Computed values

According to r2SCAN+D3(BJ), MgCu2GeTe4 in I-42m (+4.5% biaxial strain in the (001) plane, other dimensions held) (remark: doubtful: the gap is so narrow that the bands may be crossed or inverted) has a calculated bandgap energy of 0.13 eV.
At the LDA level, PbFCl-type BaFI shows a formation energy from the elements of -3.21 eV atom⁻¹.
According to r2SCAN+rVV10+SOC, Ag2AsBiSc4Se4 in C222 has a formation energy from the elements of -0.97 eV atom⁻¹.
According to PBEsol, the Ti-Pt-In compound TiPt2In in P4/mmm (at the lattice parameters of ScPt2In) has a ρ0λ within the basal plane of 13.28 10⁻¹⁶ Ω m² and a (ρλ)_c of 14.49 10⁻¹⁶ Ω m².
According to r2SCAN, zincblende InN (biaxially strained by -0.8% in the (001) plane) has a strain energy per atom of 0.937 meV per atom and a ⟨σ∥⟩ (tension positive) of -1.121 GPa.
At the PET-OMAD-S+D3(BJ) (machine-learned potential) level, the indium gallium sulfide InGaS3 in Cmc2_1 shows a mean atomic volume of 21.1 Å3/atom.
At the r2SCAN-L level, the Al-Zn compound AlZn3 in R-3m (biaxially strained by -1.5% in the (0001) plane) (remark: doubtful) shows a mean magnitude of the group velocity on the Fermi surface of 13.51 10⁵ m/s.
According to r2SCAN, Ge2LaSiTi in I-4m2 has a (ρλ)_c of 32.62 10⁻¹⁶ Ω m².
According to MS1, GeMn2PrSi in Cmcm (remark: doubtful: it includes the strain energy of another functional's geometry) has a formation energy from the elements of -0.52 eV atom⁻¹.
At the rVV10 level, the tin tungsten molybdenum telluride Sn2WMoTe8 in P3m1 shows a mean atomic volume of 29.5 Å3/atom.
According to PBEsol, the iron cobalt germanide Fe2CoGe in P4/mmm has an elastic constant C33 of 314.9 GPa, an elastic constant C44 of 79.91 GPa and a largest atomic spin magnetic moment of 2.240 μ_B.
According to PBEsol, BrINa4O in I4mm (remark: without LO-TO splitting) has a highest-frequency Γ mode without LO–TO splitting of 366 1/cm.
At the PBEsol level, CGe2Sn in R3m (biaxially strained by -1% in the (0001) plane) shows a DOS within ~0.2 eV of EF of 0.091 states/eV per atom, a strain energy per atom of 2.592 meV per atom and a ⟨σ∥⟩ (tension positive) of -2.146 GPa.
According to PBEsol, the cesium lithium telluride CsLiTe in P-6m2 (remark: doubtful) has a hole effective mass mh* harmonically averaged over directions of 0.862 m_e.
According to PBEsol, the Pd-Ni compound Pd4Ni in Immm (at the lattice parameters of Rh4Ni) (remark: without LO-TO splitting) has a highest-frequency Γ mode without LO–TO splitting of 261 1/cm.
According to r2SCAN+D3(BJ), ClI5P3Rh3 in P31m has a lowest zone-center optical phonon frequency (negative if imaginary) of 43.41 1/cm.
According to HSEsol, the Ca-Y-Cu-Zn compound CaYCuZn in F-43m has a DOS within ~0.2 eV of EF of 0.517 states/eV per atom, a mean magnitude of the group velocity on the Fermi surface of 5.749 10⁵ m/s, a G_VRH of 28.77 GPa, a modulus of elasticity (Hill average) of 73.15 GPa, an elastic constant C11 of 83.91 GPa and an elastic constant C12 of 38.03 GPa.
According to PBEsol, the sodium potassium bromide NaK2Br3 in I4/mmm has a formation energy from the elements of -1.77 eV atom⁻¹.
At the MACE-MPA-0 (machine-learned potential) level, Sr2IBr3 in P-4m2 shows a mean atomic volume of 36.8 Å3/atom.
According to PBEsol, the Mg-La-Sc-In compound MgLaScIn in F-43m has an elastic constant C44 of 52.81 GPa, a Drude plasma energy ħω_p averaged over directions of 2.405 eV, a (ρλ)_avg over directions of 23.04 10⁻¹⁶ Ω m² and a Poisson's ratio (Voigt–Reuss–Hill average) of 0.281.
According to PBEsol, Cd5PbSSe5 in R3 has an electron effective mass m* of 0.20 m_e.
At the LDA level, CaOF in C2/m shows a calculated minimum vertical band gap of 3.752 eV.
At the HLE17 level, MgAg2GeSSe3 in Cm shows an electron effective mass m* of 0.22 m_e.
According to LDA+U, the magnesium cadmium zinc telluride Mg2CdZnTe4 in P-4m2 (ε_biax = +3% in the (110) plane, all other strains zero) has a strain energy per atom of 15.52 meV per atom and a ⟨σ∥⟩ (tension positive) of 2.491 GPa.
According to vdW-DF-cx, the lead iridium fluoride PbIrF6 in R-3 has a formation energy from the elements of -2.00 eV atom⁻¹.
According to GW (G₀W₀@r2SCAN), the indium gallium aluminum arsenide In3Ga2AlAs6 in C222 has a calculated minimum vertical band gap of 0.936 eV.
According to HSE12, MoCo2NiAl2 in I4mm (remark: doubtful: it relaxed to a cell whose proportions differ from the given one's by over 8%) has a net magnetic moment μ of 0.63 Bohr magnetons per atom.
According to r2SCAN, As2B5P2Sb in R3m has a mean atomic volume of 13.7 Å3/atom.
At the HSE06 level, the manganese mercury sulfide Mn5Hg3S8 in P3m1 (remark: not the ground state) shows a largest atomic spin magnetic moment of 4.542 μ_B.
According to PBEsol, Ba2GeMg4Si3Sr2 in I4mm has a bulk modulus B of 41 GPa.
At the HSE12s+SOC level, the W-Zn-Ga compound WZn2Ga in P4/mmm (remark: without LO-TO splitting) shows a highest-frequency Γ mode without LO–TO splitting of 228 1/cm.
According to r2SCAN, Al4NSb3 in I-42m has a mean atomic volume of 22.9 Å3/atom.